First-principles data

According to HSE06, a Fe-on-Ga substitution (Fe_Ga) in CuAu-ordered Ga0.5Al0.5As (alloy with ordered site occupancies) (remark: this method missed its lab check) has a maximum stable charge state of 0.00 e and a lowest thermodynamically stable charge state of -1 e. At the HSE06 level, Cu_W in free-standing monolayer 2H-WSe2 shows a highest stable charge state of 1 e and a minimum stable charge state of -1 e. At the HSE06 level, a Mg-on-Zr substitution (Mg_Zr) in ZrO2 (space group No. 137) shows a maximum stable charge state of 2 e and a lowest thermodynamically stable charge state of -2 e. According to HSE06, a P-on-Hf substitution (P_Hf) in monoclinic HfO2 (remark: this method missed its lab check) has a maximum stable charge state of 1 e and a lowest thermodynamically stable charge state of -1 e. According to DD-RSH-CAM, a Mg-on-Li substitution (Mg_Li) in ferroelectric LiTaO3 (remark: a further charge may be stable; this method missed its lab check) has a maximum stable charge state of 1 e and a lowest thermodynamically stable charge state of 0.00 e. At the HSE06 level, N on S's site in 2H-MoS2 (space group P63/mmc) (remark: not checked against measurements) shows a maximum stable charge state of 0.00 e and a lowest thermodynamically stable charge state of -1 e. According to HSE06, P at an interstitial site (P_i) in sinoite (Si2ON2) (remark: a lower state may be missing; a further charge may be stable; this method missed its lab check) has a maximum stable charge state of 3 e and a lowest thermodynamically stable charge state of -3 e. According to HSE06, N at an interstitial site (N_i) in zinc-blende SiC (remark: a lower state may be missing; this method missed its lab check) has a maximum stable charge state of 2 e. At the DD-RSH-CAM level, Ga on Ce's site in ceria (CeO2) (space group Fm-3m) (remark: this method missed its lab check) shows a maximum stable charge state of 3 e and a lowest thermodynamically stable charge state of -1 e. According to r²SCAN+rVV10 with HSE06 band edges, a Ga-on-As substitution (Ga_As) in alpha-As2Se3 (4e Wyckoff site, 3 Se neighbours, mean distance 2.42 Å) (remark: a further charge may be stable; a charge may not be stable) has a maximum stable charge state of 0.00 e. At the HSE06 level, Mn at an interstitial site (Mn_i) in hexagonal GaN (remark: a lower state may be missing; a further charge may be stable; this method missed its lab check) shows a maximum stable charge state of 2 e and a lowest thermodynamically stable charge state of 0.00 e. At the HSE06 level, an As-on-F substitution (As_F) in alpha-AlF3 (remark: a further charge may be stable) shows a maximum stable charge state of 4 e and a lowest thermodynamically stable charge state of -2 e. At the HSE06 level, a C-on-Ti substitution (C_Ti) in rhombohedral BaTiO3 (remark: the carriers may be the host's own; a charge may not be stable) shows a maximum stable charge state of 4 e. At the HSE06 level, a Ta-on-In substitution (Ta_In) in zinc-blende InAs (remark: a further charge may be stable; this method missed its lab check) shows a maximum stable charge state of 2 e and a lowest thermodynamically stable charge state of 0.00 e. According to r²SCAN with HSE06 band edges, Si on Ga's site in GaAl7N8 (space group Cm) (an ordered alloy) (remark: this method missed its lab check) has a maximum stable charge state of 1 e and a lowest thermodynamically stable charge state of 0.00 e. According to r²SCAN with HSE06 band edges, a Re-on-Si substitution (Re_Si) in ordered Ge0.25Si0.75 (space group No. 115) (ordered alloy, 1c site with 4 Si nearest neighbors at an average distance of 2.36 Å) (remark: this method missed its lab check) has a maximum stable charge state of 0.00 e and a lowest thermodynamically stable charge state of -1 e. At the r²SCAN with HSE06 band edges level, interstitial Si in tetragonal PbTiO3 (space group P4mm) (remark: a lower state may be missing; a further charge may be stable) shows a maximum stable charge state of 4 e and a lowest thermodynamically stable charge state of 3 e. At the HSE06 level, Zn at an interstitial site (Zn_i) in ordered Hf0.5Zr0.5O2 (space group No. 2) (alloy with ordered site occupancies) (remark: a further charge may be stable; a lower state may be missing; this method missed its lab check) shows a maximum stable charge state of 2 e and a lowest thermodynamically stable charge state of 0.00 e. According to HSE06, a Cl-on-P substitution (Cl_P) in zinc-blende InP (remark: a further charge may be stable) has a maximum stable charge state of 2 e and a lowest thermodynamically stable charge state of 0.00 e. According to r²SCAN with HSE06 band edges, Fe at an interstitial site (Fe_i) in B-Ta2O5 (remark: a lower state may be missing; a further charge may be stable) has a maximum stable charge state of 5 e and a lowest thermodynamically stable charge state of 0.00 e. According to DD-RSH-CAM, P on Si's site in zinc-blende GeSi (space group F-43m) (remark: this method missed its lab check) has a maximum stable charge state of 1 e and a lowest thermodynamically stable charge state of 0.00 e. At the DD-RSH-CAM level, a Co-on-W substitution (Co_W) in 2H-WS2 (space group No. 194) (remark: this method missed its lab check) shows a maximum stable charge state of 0.00 e and a lowest thermodynamically stable charge state of -2 e. At the r²SCAN with HSE06 band edges level, As on O's site in rutile SnO2 (space group P42/mnm) (remark: a further charge may be stable; this method missed its lab check) shows a maximum stable charge state of 5 e. At the HSE06 level, Fe at an interstitial site (Fe_i) in zinc-blende AlSb (remark: a lower state may be missing; this method missed its lab check) shows a maximum stable charge state of 1 e.